When an intermediate of the gas-phase ligand exchange Ir(hfac)(CO)2 + BH3 → IrH(CO)2 + BH2OC(CF3)(CHC(CF3)(O)) (singlet, with both the old and the new bonds; hfac: hexafluoroacetylacetonate) is calculated with ωB97X-D3(BJ), the r_Ir–O (bond cleaved in the reaction) is 2.09 Å, the Mayer bond order of the reaction's scissile Ir–O bond is 0.30, the r_B–H (bond cleaved in the reaction) is 1.28 Å, the Mayer bond order of the reaction's scissile B–H bond is 0.72, the r_Ir–H (bond formed during the reaction) is 1.91 Å and the Mayer bond order for the iridium–hydrogen bond established in the course of the reaction is 0.25.